* BrEuO (space group P4/nmm, #129): r2SCAN+SOC net magnetization 1.99 μ_B/atom
* CrFrK₂O₄ (space group I4̄2m, #121): LC-ωPBE (remark: doubtful) calculated largest energy gap near the Fermi level 7.897 eV
* (110) AlCuNiZn surface (space group P4mm, #99), 4.1-Å-thick slab: DFT-LDA near-Fermi-level density of states (DOS, window half-width ≈ 0.2 eV) 0.600 states/eV per atom
* NiPb₃Y₅ (space group P6₃/mcm, #193), neutral nickel vacancy, 36 atoms/cell: r2SCAN+rVV10 near-Fermi-level density of states (DOS, window half-width ≈ 0.4 eV) 0.636 states/eV per atom
* Nb3CrAl2C2 (space group P3m1), In substituting for Al (15-fold site), 1 in 8: r2SCAN+SOC near-Fermi-level density of states (DOS, window half-width ≈ 0.4 eV) 0.467 states/eV per atom
* LaPSY (space group R3m, #160), neutral sulfur vacancy, 52-atom cell, chemical potentials of the pure elements: SevenNet-0 (machine-learned potential) ΔEf 4.67 eV
* Mo₆Ta₂Ti (space group P3̄1m, #162), silver replacing molybdenum, substitution level 1/18: PET-OMat-S (machine-learned potential) substitution energy E_sub 2.15 eV
* NiAs-type NbS (space group P63/mmc), (10-10) surface, 14.1 Å film: mBEEF near-Fermi-level density of states (DOS, window half-width ≈ 0.2 eV) 0.599 states/eV per atom
* AlGePt₄Sc₂ (space group Amm2, #38): GGA-PBEsol near-Fermi-level density of states (DOS, window half-width ≈ 0.4 eV) 0.311 states/eV per atom
* As₄HgMgPb₂ (space group C2, #5): GAM volume 32.5 Å³/atom
* (100) InPt₂Y surface (space group P2₁/m, #11), 10.5-Å-thick slab: WC WF 3.36 eV
* Cd₃Ga₂HfO₈ (space group Cm, #8), neutral hafnium-on-cadmium antisite defect (site 3 of 3), 28-atom cell, chemical potentials of the pure elements: r2SCAN meta-GGA ΔEf -4.07 eV